First-principles data

At the DFT (PBEsol) level, the (11-20) surface of vanadium iron antimonide (VFeSb) (P63/mmc) (4.3-Å-thick slab) (remark: doubtful) shows an average distance from each atom to its closest neighbor of 2.563 angstrom, a slab thickness d between the centres of the outermost atoms of 3.299 angstrom and a minimum distance between any two atoms of 2.510 angstrom.
At the DFT (PBEsol) level, the (110) surface of intermetallic TiMnFePt (F-43m) (4.2-Å-thick slab) (remark: doubtful) shows an average distance from each atom to its closest neighbor of 2.325 angstrom, a slab thickness d between the centres of the outermost atoms of 2.283 angstrom and a minimum distance between any two atoms of 2.134 angstrom.